compound & case & theory & atomic charge of the reacting Cl atom at the transition state from Bader analysis [e] \\
\hline
W(110) with a terrace Cl coverage of 0.9 nm⁻² & etch step *W + *Cl → WCl(g) (the W is an adatom, and takes Cl from the terrace), simulation cell with a 1.13 nm² cross-section parallel to the surface & r2SCAN+rVV10 & -0.64 \\